| Compound | Space group | Case | Functional | Remark | Density of states within about 0.2 eV of the Fermi level [states/eV per atom] |
|---|---|---|---|---|---|
| tetragonal InN2Y | P4/mmm | (110)-oriented surface, slab thickness = 9.5 Å | PW91 | doubtful | 0.052 |